At the r²SCAN with a full core hole level, an O atom (neighbours Zn at 1.89 Å (which has 4 O), Zn at 1.91 Å (4 O), Zn at 1.93 Å (4 O)) in amorphous indium-zinc oxide (1:5 In:Zn) (pristine structure from quench run 1, 1 eV line broadening, absolute energy scale set by the measured peak of ZnO) (remark: such values missed their lab check; a learned potential made the glass) shows an onset of the O K-edge absorption (where the cross-section reaches 0.25 Mb) of 531.62 eV, a centroid of the O K-edge absorption (over 528 to 548 eV) of 538.56 eV, a peak energy of the O K-edge absorption (1st of 2 peaks) of 534.1 eV and a peak energy of the O K-edge absorption (2nd of 2 peaks) of 542.0 eV.

According to r2SCAN, an In atom (bonded to 5 O at 2.08 to 2.29 Å) in amorphous indium gallium zinc oxide with an atomic ratio of In:Ga:Zn = 1:4:1 (quenched structure 5, no defects) (remark: such values missed their lab check, which had only other elements; a learned potential made the glass) has a quadrupole coupling C_Q of ¹¹⁵In of -266 MHz and a field-gradient asymmetry η of 0.23.

According to rev-vdW-DF2, Ni(cyclo[CCHCHCHCH])Cp adsorbed on Ni/Si-terminated NiSi(010) (axes b < a < c) (remark: an adsorbate's ring lies on the surface, and has nearly left its metal) has a shortest bond from adsorbate Ni to surface Si of 2.20 Å, a shortest bond from adsorbate Ni to surface Ni of 2.50 Å, a shortest bond from adsorbate C to surface Ni of 2.11 Å, a shortest bond from adsorbate C to surface Si of 1.94 Å, a longest Ni-C bond length within the adsorbate of 2.06 Å and a longest C-C bond length within the adsorbate of 1.55 Å.

At the PBEsol level, a 3-atom Sn cluster on Ru(0001) covered by a full monolayer of H in fcc hollow sites (lowest-energy isomer identified, without surface reaction) (remark: the same calculation in r2SCAN+rVV10 missed its lab check; the program warned about an electronic state; a cluster reacted with the surface in this method) shows a binding energy per atom against free atoms (positive if bound) of 3.85 eV.

At the HSE06 level, Co on Sn's site in rutile SnO2 [P42/mnm] (charge -1, spin 2, about D2h symmetry, nucleus: Co with 6 O at 2.01 to 2.04 Å, part of the defect and with the most spin) (remark: transition-metal guests' couplings missed their lab check; the orbital term is left out, and may be large) shows an isotropic ⁵⁹Co hyperfine coupling a of -172 MHz and an axial ⁵⁹Co hyperfine coupling b (A∥ = a + 2b) of 47.0 MHz.

According to ωB97M-V/C-PCM//B3LYP-D4, the reaction in which Br2 in water oxidizes the zinc–tellurium bond of the ZnTe model cluster Zn(OH)(H2O)2-TeH (reactants plus 3 explicit H2O, etchant conc. 1 M, multistep oxidative route) (remark: this method missed its lab check; a structure keeps a stray imaginary mode; includes the metal's uptake of water; the metal may hold too few waters) has a Gibbs energy of the product complex relative to the separated reactants (25 °C) of -205.9 kJ/mol.

At the HSE06 level, the complex formed by Bi at a substitutional site and Au at a substitutional site in silicon-I (global-minimum configuration found for each charge state) shows a relaxation volume (charge -1, Fermi level at the valence band top) of 18.7 Å³, a relaxation volume (charge -1, Fermi level at the conduction band bottom) of 21.5 Å³, a slope of the formation energy with tensile biaxial strain in the (001) plane (charge -1, Fermi level at the valence band top, minimum over orientations) of -182 meV/%, a slope of the formation energy with tensile biaxial strain in the (001) plane (charge -1, Fermi level at the valence band top, maximum over orientations) of -125 meV/%, a slope of the formation energy with tensile strain under uniaxial stress along [110] (charge -1, Fermi level at the valence band top, minimum over orientations) of -115 meV/% and a slope of the formation energy with tensile strain under uniaxial stress along [110] (charge -1, Fermi level at the valence band top, maximum over orientations) of -35 meV/%.

According to r2SCAN, the complex formed by O-site N and Hf-site Al in hafnium dioxide (HfO2) [Pca2_1] (charge +1, at a 3-fold site of O, C1 symmetry, local vibrational mode: the only one, mainly a stretch of O-N) (remark: its lab check passed, but had no case like this) has a harmonic wavenumber of 919 cm-1, a harmonic wavenumber (¹⁵N in place of ¹⁴N at the defect's N) of 904 cm-1 and a harmonic wavenumber (¹⁸O in place of ¹⁶O at an O 1.43 Å from the defect's N) of 894 cm-1.

At the PBEsol on HSE06 geometries level, an O vacancy with added H (charge -1; 0.3 Å into the amorphous HfO2 from the interface; nearest its centre are H at 0.0 Å, Al at 1.6 Å and Hf at 2.0 Å) in a stack of amorphous HfO2 on amorphous Al2O3 (remark: atoms' shifts narrowly missed their lab check; one small model of the interface; includes a wider rearrangement of the stack) shows an initial-state Al 2p binding-energy shift caused by the defect (one atom 1.6 Å from the defect's centre) of 0.25 eV, an initial-state Hf 4f binding-energy shift caused by the defect (one atom 2.0 Å from the defect's centre) of -0.03 eV, an initial-state O 1s binding-energy shift caused by the defect (mean over 2 atoms 2.5 Å from the defect's centre) of -0.01 eV, an initial-state O 1s binding-energy shift caused by the defect (one atom 2.6 Å from the defect's centre, the lower in value of 2 sorts there) of -0.07 eV, an initial-state O 1s binding-energy shift caused by the defect (one atom 2.6 Å from the defect's centre, the higher in value of 2 sorts there) of 0.04 eV and an initial-state Al 2p binding-energy shift caused by the defect (one atom 2.6 Å from the defect's centre) of -1.07 eV.

At the ωB97X-D3(BJ) level, gaseous Ru(vtms)(CO)3 (name: tricarbonyl(vinyltrimethylsilane)ruthenium) shows a Hirshfeld charge on the Ru atom of 0.29 e, a Hirshfeld charge on the vinyltrimethylsilane ligand of -0.15 e, a least positive Hirshfeld charge on one carbonyl ligand of -0.06 e and a most positive Hirshfeld charge on one carbonyl ligand of -0.02 e.

At the ωB97M-V/C-PCM//B3LYP-D4 level, Si-C bond breaking by NH2O⁻ in the water-solvated Si(OH)2F-CH3 cluster model of a low-permittivity organosilicate (3 extra explicit H2O, [etchant] = 1 M, associative pathway) (remark: this method missed its lab check; the change with temperature is unreliable; B3LYP-D4 and ωB97M-V disagree, so the saddle may be misplaced) shows a log10 of the Eyring rate per bond in s⁻¹ (80 °C, 1 mol/L of etchant) of -9.7.

At the r²SCAN+rVV10 + harmonic transition-state theory on rescaled r²SCAN geometries and vibrations level, He migration by the interstitial mechanism in RhSi [Pnma] (on the way He takes a site of Si and pushes that atom out, in the fastest direction, along [010]) (remark: not checked against measurements) shows a log10 of the diffusivity in m²/s (100 °C) of -18.8, a log10 of the diffusivity in m²/s (400 °C) of -13.1, a log10 of the diffusivity in m²/s (800 °C) of -10.4, an activation energy of diffusion (Arrhenius slope at 400 °C) of 0.96 eV and a log10 of the diffusion prefactor D0 in m²/s (400 °C) of -5.9.